Simulation summary

An O atom (bonded to 3 In and 1 Ga; 3.94 Å from the defect) at an O vacancy (charge 0; the missing O was bonded to 2 In and 2 Zn; nearest metals Zn at 1.7 Å, In at 1.9 Å, In at 2.1 Å, Zn at 2.6 Å and Zn at 3.2 Å) in amorphous InGaZnO4 (cooled at 270 K/ps) was studied in r²SCAN (remark: not checked against measurements; a learned potential made the glass; with the core hole its sign may differ), where its initial-state O 1s binding-energy shift (relative to its element's mean in the defect-free film) equals 0.36 eV and its initial-state O 1s binding-energy shift (relative to the same atom without the defect) equals -0.07 eV.